Simulation summary

compound & space group & system & functional & result \\
\hline
NiAg8In5 & Amm2 & at 5 GPa & r²SCAN & lattice constant a 4.555 angstrom; lattice parameter b 3.051 angstrom; unit cell dimension c 35.60 angstrom; mass density 10.04 g/cm3; average nearest-neighbor distance ⟨dNN⟩ 2.818 angstrom; shortest Ni–neighbor distance in the first coordination shell 2.797 angstrom \\
TiMo₅ & Cmmm, no. 65 & lattice parameters set to HfMo₅ values & HSEsol+SOC & calculated bandgap energy 0.00 eV \\
Rb₂MgH₄ & I4/mmm, no. 139 & - & MACE-MPA-0 (machine-learned potential) & C44 9.87 GPa; Poisson's ratio (Hill) 0.258; speed of sound (longitudinal, polycrystalline) 3.979 km/s; S-wave velocity of the polycrystalline material 2.273 km/s; Debye temperature derived from elastic moduli 288.3 K \\
BiAs₃Se₆ & P2₁/m, no. 11 & -0.75% (001) biaxial strain & B3LYP & calculated bandgap energy 1.54 eV \\
Tl₂PdF₃Br & Amm2, no. 38 & applied [001]–[100] shear of +2.25% & PBEsol+DMFT & largest paramagnetic-state d-shell local moment at long times 0.018 μB; highest instantaneous on-site magnetic moment of the d electrons 0.772 μB \\
Li2TaNbO6 & Imm2 & - & HSE06 & mass density 5.184 g/cm3; average nearest-neighbor distance ⟨dNN⟩ 1.883 angstrom; lattice constant a 5.498 angstrom; lattice parameter b 7.723 angstrom; unit cell dimension c 5.789 angstrom; average distance from the Li site to its 12 nearest neighbors 2.732 angstrom \\
chrysene (C₁₈H₁₂) & - & pressure: 0.5 GPa & r²SCAN+D3(BJ) & effective mass of electrons 1.16 m_0 \\
Mg₂NiAl & P6₃/mmc, no. 194 & - & HSE06 & calculated bandgap energy 0.00 eV \\
Mn₂Se₃ & R3̄, no. 148 & - & vdW-DF-C09 & density of electronic states g(E) within roughly 0.2 eV on either side of the Fermi level 0.638 states/eV per atom; highest spin magnetic moment among all atomic sites 2.754 μB \\
Ba₂PbTe₃ & P3̄m1, no. 164 & - & PBEsol & Debye temperature derived from elastic moduli 171.7 K \\
Ag₂F₃ & R3̄c, no. 167 & initially R3̄c & AM05 & density of electronic states g(E) within roughly 0.2 eV on either side of the Fermi level 0.432 states/eV per atom \\
Mn₄Fe₃Al & Immm, no. 71 & - & MVS & density of electronic states g(E) within roughly 0.2 eV on either side of the Fermi level 0.982 states/eV per atom; spin polarization around the Fermi energy 18.26 %; highest spin magnetic moment among all atomic sites 2.946 μB \\